Crystal, System, Theory, Remark, Result
rock salt AlN with Zn on 12.5% of the cation sites and Hf on 12.5% of the cation sites, "stress-free, one quasi-random Al36Zn6Hf6N48 cell", r²SCAN, the same calculation in r2SCAN+rVV10 missed its lab check, total energy difference with respect to the wurtzite phase 300.2 meV per formula unit
amorphous In-Ga-Zn oxide (In:Ga:Zn = 3:2:1), hydroxyl's O at interstitial H (charge +1), r²SCAN, such values missed their lab check; a learned potential made the glass; some sites include a lasting rearrangement of the glass, ¹⁷O C_Q magnitude (mean of 8 sites) 5.76 MHz; smallest absolute ¹⁷O quadrupole coupling constant C_Q among 8 sites 4.96 MHz; maximum absolute nuclear quadrupole coupling constant C_Q of oxygen-17 among 8 sites 7.07 MHz; standard deviation (1σ) of the magnitude of the ¹⁷O quadrupolar coupling constant C_Q over 8 sites 0.75 MHz